| Formula | Case | Theory | Remark | Result |
|---|---|---|---|---|
| WSe$_2$ multilayer (N = 4) with the atomic-plane sequence AbA CaC AbA BcB | stacking order: bottom → top, anions: uppercase | r2SCAN+rVV10 | not checked against measurements | valence band maximum relative to the vacuum above (at Γ) -5.145 eV; share of the valence band maximum on layer 1 from the bottom 7 %; share of the valence band maximum on layer 2 from the bottom 31 %; share of the valence band maximum on layer 3 from the bottom 46 %; share of the valence band maximum on layer 4 from the bottom 17 %; conduction band minimum relative to the vacuum above (at 0.53 of the way from Γ to K) -3.854 eV |
| van der Waals stack of 8 WS$_2$ monolayers in AbA BcB CaC AbA BcB CaC AbA BcB registry | stacking order: bottom → top, anions: uppercase | optB86b-vdW | not checked against measurements | valence band maximum relative to the vacuum above -5.417 eV; conduction band minimum relative to the vacuum above -4.523 eV |
| 5-layer stack of MoS2 in AbA CaC AbA BaB AcA stacking | stacking order: bottom → top, anions: uppercase | r2SCAN+rVV10 | not checked against measurements | valence band maximum relative to the vacuum above (at Γ) -5.585 eV; share of the valence band maximum on layer 1 from the bottom 4 %; share of the valence band maximum on layer 2 from the bottom 18 %; share of the valence band maximum on layer 3 from the bottom 36 %; share of the valence band maximum on layer 4 from the bottom 32 %; share of the valence band maximum on layer 5 from the bottom 10 % |